compound  space group  theory  remark  formation energy per atom [eV/atom]
ordered CdS0.75Se0.25  Pmn21  MS1  doubtful: it includes the strain energy of another functional's geometry  -0.63
Cd4Ge2La2Rh  I4/mmm  BEEF-vdW  doubtful: it includes the strain energy of another functional's geometry  -0.40
Ta4V5  I4/mmm  SCAN  doubtful: it includes the strain energy of another functional's geometry  0.03
Ru7Pt  P4/mmm  OFR2  -  0.08